Q: What does MACE-MPA-0 (machine-learned potential) give for Pb₄CdS₄Se (No. 160)?
A: The modulus of rigidity (Hill average) is 19.35 GPa, the Hill-averaged Young's modulus is 51.16 GPa, the single-crystal elastic constant C11 is 71.84 GPa, the single-crystal elastic constant C12 is 38.06 GPa, the single-crystal elastic constant C13 is 36.49 GPa and the single-crystal elastic constant C33 is 65.50 GPa.

Q: What does r2SCAN give for Nb₂Co₂GeSi (No. 26) (external pressure of 16 GPa)?
A: The average DOS within approximately ±0.4 eV of the Fermi level is 0.452 states/eV per atom.

Task: estimate the PBEsol result for D019 Fe₃Ga ((0001) plane strained biaxially by +3%).
Answer: lattice parameter along the a axis 5.247 Å, cell length c 4.032 Å, crystal density 8.197 g/cm3, ⟨dNN⟩ 2.500 Å, shortest Ga–neighbor distance in the first coordination shell 2.568 Å and longest Ga bond length in the first coordination shell 2.624 Å

Q: What does PBEsol give for Cd2Pb3Sn3S8 (Pmm2) (+1.5% uniaxial strain along [100], other dimensions held)?
A: The E(ε) − E(0) is 1.369 meV per atom and the uniaxial stress (tension positive) is 1.435 GPa.

Task: estimate the PBEsol result for indium borate (InBO₃) (No. 167) (lattice fixed to that of FeBO₃).
Answer: directionally averaged hole effective mass (harmonic mean) 1.289 m_e

Task: estimate the MACE-MPA-0 (machine-learned potential) result for FeGe2 (I4/mcm) (+3% uniaxial strain along [100]).
Answer: E(ε) − E(0) 6.485 meV per atom and uniaxial stress (tension positive) 4.707 GPa

Q: What does TM give for RbCsSc₂S₄ (No. 187)?
A: The volume is 25 Å3/atom.

Q: What does LDA give for Zn₂Cd₂S₂SeTe (No. 38) (remark: doubtful: it includes the strain energy of another functional's geometry)?
A: The heat of formation is -0.6 eV atom⁻¹.